DFT (r2SCAN) gives a zinc-on-bismuth substitution (Zn_Bi) (site 3 of 4) in bismuth tantalum oxide Bi4Ta2O11 in P-1, triclinic (1/8 substitution) a net spin moment of the cell of 1 μB and a largest spin moment on one atom of 0.154 μB.
DFT (r2SCAN) gives a neutral Al-on-La antisite in La2Pd4Al3Si in P-4m2 (30-atom cell) a mean outward shift of the defect site's first shell of neighbours of -0.022 Å and a largest shift of a host atom of 0.140 Å.
hybrid DFT (HSE06) predicts that a (100)-oriented surface of ZrPd3 intermetallic in I4/mmm, tetragonal (4.0 Å thick film) has a density of states within about 0.2 eV of the Fermi level of 0.308 states/eV per atom.
DFT (PBEsol) predicts that a (11-20)-oriented ordered LaP0.5As0.5 surface in R-3m, rhombohedral (4.3 Å thick film) has an ionization potential of 3.50 eV.
GAM predicts that a (110)-oriented surface of Y5Au4Al intermetallic in P4/mmm, tetragonal (10.1 Å thick film) has a work function of 3.30 eV.
DFT-LDA predicts that a neutral vacancy on the gallium sublattice (V_Ga) (site 2 of 3) in Y2RuIr3Ga4 intermetallic in P-4m2, tetragonal (30-atom supercell, referenced to the pure elements) (remark: doubtful: it includes the strain energy of another functional's geometry) has a defect formation energy of 1.84 eV.
optPBE-vdW predicts that the (110) surface of Mo5Pt4 in I4/mmm (5.9 Å film) has a calculated band gap of 0.00 eV.
PET-OMAD-S (machine-learned potential) gives In2Ga3N3As2 in Cm a volume of 16.7 Å³ per atom.
PET-OMat-S+D3(BJ) (machine-learned potential) gives a cadmium-on-indium substitution (Cd_In) (next to 1 As and 3 P) in In2GaP2As in Cm, monoclinic (1/12 substitution) a substitution energy of 0.59 eV.
PBEsol+DMFT predicts that a (110)-oriented surface of CoNi4 intermetallic in I4/m, tetragonal (3.9 Å thick film) has a largest lasting moment of a d shell in the paramagnet of 1.450 μB, a largest instantaneous moment of a d shell of 1.800 μB and a mass enhancement of the quasiparticles of 3.639.
optPBE-vdW gives a neutral native tellurium interstitial (Te_i) in BeZnSeTe in Pmm2, orthorhombic (32-atom supercell, referenced to the pure elements) (remark: doubtful: it includes the strain energy of another functional's geometry) a defect formation energy of 3.15 eV.
DFT (r2SCAN) gives a mercury-on-indium substitution (Hg_In) in Ca2Zn3In intermetallic in Cm, monoclinic (1/4 substitution) a substitution energy of 0.05 eV.
DFT (r2SCAN) gives a scandium-on-indium substitution (Sc_In) in corundum-type In2O3 in R-3c, rhombohedral (1/16 substitution) a lattice constant a of 5.496 Å, a lattice constant c of 14.55 Å, a mean distance from the doped site to its 6 nearest neighbours of 2.144 Å and a change in volume per atom of -0.495 %.
DFT (r2SCAN) gives a (11-20)-oriented surface of Ir3Co intermetallic in P-6m2, hexagonal (6.7 Å thick film) (remark: doubtful) a surface energy of 2.95 J/m².
PET-MAD-S 1.6 (machine-learned potential) predicts that a sodium-on-calcium substitution (Na_Ca) in inverse perovskite Ca3TlN (1/24 substitution) has a substitution energy of 1.45 eV.
DFT (PBEsol) predicts that the neutral copper interstitial (Cu_i) in NaRa2O6At in Fm-3m, cubic (30-atom supercell, referenced to the pure elements) has a defect formation energy of 2.42 eV.